We ran r²SCAN on the point defect Hf$_\text{V}$ in VWMoRu (F$\bar{4}$3m) (1/8 substitution) and found that its density of electronic states g(E) within roughly 0.4 eV on either side of the Fermi level is 0.881 states/eV per atom.
When the (110) surface plane of RuNi$_{2}$Cu$_{2}$Al$_{5}$ (P4/mmm) (film 8.4 angstroms in thickness) is calculated with r²SCAN, the density of electronic states g(E) within roughly 0.2 eV on either side of the Fermi level is 0.397 states/eV per atom.
We ran HSE06 on As substituting for Te in Mg3Se2Te (Cc) (1 in 8) and found that its calculated largest E$_{g}$ near the Fermi energy is 1.738 eV, its calculated energy gap between occupied and unoccupied states is 1.261 eV, its total spin moment m$_{s}$ of the cell is 1 μ_B and its maximum atom-resolved spin moment is 0.433 μ_B.
When CrPd$_{6}$In (P4/mmm) is calculated with MVS, the density of electronic states g(E) within roughly 0.4 eV on either side of the Fermi level is 0.872 states/eV per atom and the maximum atom-resolved spin moment is 3.518 μ_B.
We ran mBEEF on the (100) surface plane of La$_{2}$Ni$_{2}$Ga (P4/mbm) (film 7.2 angstroms in thickness) (remark: doubtful: it includes the strain energy of another functional's geometry) and found that its surface energy per unit area is 1.03 J/m2.
We ran OFR2 on the (11$\bar{2}$0) surface plane of ZrAuIn (P6$_{3}$/mmc) (film 9.6 angstroms in thickness) (remark: doubtful: it includes the strain energy of another functional's geometry) and found that its surface energy per unit area is 1.27 J/m2.
We ran r2SCAN+rVV10 on the (110) surface plane of MgTaIr$_{2}$ (P4/mmm) (film 8.5 angstroms in thickness) (remark: doubtful: it includes the strain energy of another functional's geometry) and found that its surface energy per unit area is 2.56 J/m2.
We ran MACE-MPA-0 (machine-learned potential) on the neutral point defect V$_\text{N}$ (next to 5 Cr and 1 Ta) in Ta$_{2}$NbCr$_{5}$N$_{4}$ (P4mm) (relative to the pure elements, supercell of 48 atoms) and found that its energy of formation is 1.44 eV.
We ran HSE06 on the (001) surface plane of Pb$_{2}$SO$_{4}$F$_{2}$ (C2/c) (film 16.4 angstroms in thickness) and found that its electron affinity is 1.46 eV.
We ran r2SCAN+SOC on the point defect Cd$_\text{Ag}$ (4-fold site) in Ba$_{2}$PdAg$_{3}$Sb$_{4}$ (P$\bar{4}$m2) (1/12 substitution) (remark: doubtful: it includes the strain energy of another functional's geometry) and found that its ΔE$_{sub}$ is -0.14 eV.
When the point defect K$_\text{Ag}$ (8-fold site) in Ag$_{2}$CuAsO$_{4}$ (P1) (1/10 substitution) is calculated with r2SCAN+D3(BJ), the calculated largest E$_{g}$ near the Fermi energy is 0.562 eV and the calculated energy gap between occupied and unoccupied states is 0.562 eV.
When the point defect Pt$_\text{Pd}$ in MgPdNiO$_{4}$ (Imma) (1/4 substitution) is calculated with HSE06, the density of electronic states g(E) within roughly 0.4 eV on either side of the Fermi level is 0.001 states/eV per atom, the total spin moment m$_{s}$ of the cell is 8 μ_B and the maximum atom-resolved spin moment is 1.732 μ_B.
When Rb3OI (P63/mmc) is calculated with r2SCAN+D4, the cell volume per atom is 36.0 Å³ per atom.
We ran r2SCAN+D3(BJ) on Mg$_{4}$Se$_{2}$IBr$_{3}$ (Cm) and found that its average distance from I to its 3 nearest neighbors is 2.858 Å and its average distance from Br to its 3 nearest neighbors is 2.677 Å.
When TaNb$_{2}$W$_{2}$Si$_{10}$ (Fmmm) is calculated with r²SCAN, the E$_{form}$ is -0.37 eV per atom.
We ran r2SCAN+D3(BJ) on In$_{4}$Se$_{3}$S (Pm) and found that its E$_{form}$ is -0.69 eV per atom.